Calculated properties

Within GW (G0W0 from PBEsol), Mg$_2$SSe in P$\bar{4}$m2 is found to have a calculated band gap E$_g$ of 4.2 eV.
Within HSE06 hybrid DFT, Rb2PtH4 in I4/mmm (on the lattice of K2PtH4) is found to have a calculated band gap E$_g$ of 3.8 eV.
Within GGA-PBE, TaNbCN in P3m1 (under biaxial strain of +1.2% in the (0001) plane) is found to have a calculated band gap E$_g$ of 0.0 eV.
rock-salt GaN in Fm-3m (+0.8% uniaxial strain along [111]) was studied in PW91, where its calculated band gap E$_g$ equals 0.3 eV. Measurements on unstrained GaN (phase not stated) find a band gap of 3.27 eV (direct, Γ point, cubic form implied by X and L points).
aluminum sulfide (Al$_2$S$_3$) in P6$_1$ (under 2 GPa pressure) was studied in PBE0@PBE, where its calculated band gap E$_g$ equals 4.7 eV. Experimentally, Al2S3 (P61) at ambient pressure has a band gap of 4.1 eV.
sodium lead oxide (Na$_4$PbO$_3$) in Cc was studied in PBEsol0, where its calculated band gap E$_g$ equals 3.7 eV.
Within AM05, NbW in I41/amd is found to have a calculated band gap E$_g$ of 0.0 eV.
zinc-blende CdSe in F-43m was studied in PBE0, where its calculated band gap E$_g$ equals 2.1 eV. In the lab, it shows a band gap of 1.7 eV (sphalerite, 300 K, direct).
Within GGA-PBEsol, barium calcium antimonide (BaCaSb$_4$) in Pm is found to have a calculated band gap E$_g$ of 0.0 eV.
SnSi5 in C2/m was studied in GGA-PBE, where its calculated band gap E$_g$ equals 0.0 eV.
Within DFT-LDA, tin silicide (SnSi$_3$) in P3m1 (uniaxial strain ∥ [11$\bar{2}$0]: +0.8%) is found to have a calculated band gap E$_g$ of 0.0 eV.
Within GW (G0W0 from PBE), BaSrSnTiO$_6$ in Pmm2 is found to have a calculated band gap E$_g$ of 4.9 eV.